Computed values

Task: estimate the r2SCAN result for the Mn-H pair (Mn on Cu's site and interstitial H) in Cu (space group Fm-3m) (108-site supercell, 3.13 Å apart, sharing 3 host neighbours, H beside 6 Cu) (remark: not checked against measurements).
Answer: binding energy E_b (positive values indicate an attractive interaction) -0.030 eV

Q: What does RPBE on rescaled r2SCAN geometries give for the In-Zn pair (In on Ag's site and Zn on Ag's site) in Ag (space group Fm-3m) (108-site supercell, 3.01 Å apart, on lattice sites 2.90 Å apart, sharing 4 host neighbours) (remark: the same calculation in r2SCAN missed its lab check on indium's pairs in Cu and Ag)?
A: The binding energy E_b (positive values indicate an attractive interaction) is -0.024 eV.

Q: What does HSE06+rVV10 on r2SCAN+rVV10 geometries give for Sb adatom on substrate-free graphene with a V_2 (divacancy) defect (remark: the same calculation in r2SCAN+rVV10 missed its lab check)?
A: The maximum binding energy over all sites, relative to the free atom (positive = bound) is 4.37 eV, the E_TS (through-sheet penetration, free atom = 0) is -3.59 eV, the ΔE at the most stable site, relative to an adatom on the defect-free sheet is -4.18 eV and the energy difference between the penetration transition state and an adatom on the pristine sheet, positive if the transition state is higher is -3.40 eV.

Task: estimate the rev-vdW-DF2 on r2SCAN+rVV10 geometries result for one Sb adatom on defective free-standing monolayer 1T-PtSe₂ (one Pt vacancy) (remark: the same calculation in r2SCAN+rVV10 missed its lab check; a much deeper state that heals the lattice may be missing; a lower state that displaces an atom of the sheet isn't counted).
Answer: maximum binding energy over all sites, relative to the free atom (positive = bound) 3.60 eV and ΔE at the most stable site, relative to an adatom on the defect-free sheet -2.35 eV

Q: What does r2SCAN+rVV10 give for Ir single atom on defective free-standing 1H-WS₂ monolayer with one missing W atom (remark: this method missed its lab check)?
A: The maximum binding energy over all sites, relative to the free atom (positive = bound) is 10.20 eV, the energy of the Ir atom at its global minimum site, bulk Ir as reference is -2.62 eV and the ΔE at the most stable site, relative to an adatom on the defect-free sheet is -7.40 eV.

Q: What does r2SCAN+rVV10 give for one zirconium atom on an unsupported 1H-phase WS₂ monolayer with one sulfur vacancy on the upper side (remark: this method missed its lab check)?
A: The maximum binding energy over all sites, relative to the free atom (positive = bound) is 6.29 eV, the E_TS (through-sheet penetration, free atom = 0) is 0.77 eV, the energy of the Zr atom at its global minimum site, bulk Zr as reference is -0.33 eV, the formation energy of the pass-through transition state, referenced to bulk Zr is 6.73 eV, the ΔE at the most stable site, relative to an adatom on the defect-free sheet is -4.07 eV and the energy difference between the penetration transition state and an adatom on the pristine sheet, positive if the transition state is higher is 2.99 eV.

Task: estimate the RPBE on r2SCAN+rVV10 geometries result for one Zr atom on unsupported monolayer h-BN with one missing N atom (remark: the same calculation in r2SCAN+rVV10 missed its lab check; a lower state that displaces an atom of the sheet isn't counted).
Answer: maximum binding energy over all sites, relative to the free atom (positive = bound) 3.33 eV and ΔE at the most stable site, relative to an adatom on the defect-free sheet -2.87 eV

Task: estimate the RPBE on rescaled r2SCAN geometries result for the O-O pair (interstitial O) in Al (space group Fm-3m) (108-site supercell, 2.34 Å apart, sharing 2 host neighbours, each O beside 4 Al) (remark: not checked against measurements; takes r2SCAN's k-mesh correction, which is too large for this functional).
Answer: binding energy E_b (positive values indicate an attractive interaction) 0.069 eV